DFT results

SrCa2PbTe4 [P2/m], neutral H interstitial, 32-atom cell
functional: HSE12s
remark: doubtful
calculated width of the largest electronic gap close to EF: 0.975 eV

Nb2WSi3C6 [P3m1], germanium incorporated on the carbon sublattice (Ge_C) (site 1 of 6), 1 in 24
functional: r²SCAN
electronic DOS in a window of about ±0.4 eV centered on the Fermi energy: 0.262 states/eV per atom

ordered W0.5Mo0.5Ge, (11-20) slab, about 10 Å thick, with Si for the outermost Ge
functional: HSE
electronic DOS in a window of about ±0.2 eV centered on the Fermi energy: 0.318 states/eV per atom

indium gallium arsenide (In2GaAs3) [Pm], carbon incorporated on the arsenic sublattice (C_As) (site 3 of 6), 1 in 12
functional: r2SCAN+SOC
remark: doubtful: it includes the strain energy of another functional's geometry
energy of substitution: 3.2 eV

Eu2O2S(10-11) [P-3m1], 8.9 Å film
functional: GGA-PBEsol
mean nearest-neighbour distance: 2.316 Å
slab thickness between the outermost nuclei: 7.731 Å
shortest interatomic contact: 2.123 Å

niobium silicide (Nb3Si2) [P4/mbm], bismuth incorporated on the silicon sublattice (Bi_Si), 1 in 12
functional: r2SCAN+SOC
electronic DOS in a window of about ±0.4 eV centered on the Fermi energy: 0.556 states/eV per atom

intermetallic RuPtNi2Al2(110) [P4mm], 9.9 Å film
functional: r²SCAN
E_vac − EF: 4.9 eV

intermetallic Y2Ni2Sn(100) [P4/mbm], 10.9 Å film
functional: WC
remark: doubtful: it includes the strain energy of another functional's geometry
surface energy: 1.6 J/m2

intermetallic HfMo2Ga2, (100) slab, about 10 Å thick (on the ordered crystal's own axes), with Sn for the outermost Ga
functional: HSE
calculated band gap: 0.0 eV

La2PdGa10, (101) film, about 13 Å thick (on the ordered crystal's own axes), with Al for the outermost Ga
functional: HSE12s
electronic DOS in a window of about ±0.2 eV centered on the Fermi energy: 0.258 states/eV per atom

NbMoN2 [Pmma], neutral N vacancy (next to 4 Mo and 2 Nb), 32-atom cell
functional: PBEsol+DMFT
maximum dynamically screened moment of a d shell in the paramagnetic state: 0.130 Bohr magnetons
largest unscreened (instantaneous) d-shell local moment: 1.696 Bohr magnetons

RbSr2BiO5 [Immm]
functional: HSE
cell parameter a: 4.225 Å
lattice constant b: 6.320 Å
length of lattice vector c: 11.54 Å
crystallographic density Dx: 5.922 g/cc
mean nearest-neighbour distance: 2.282 Å
shortest interatomic contact: 2.085 Å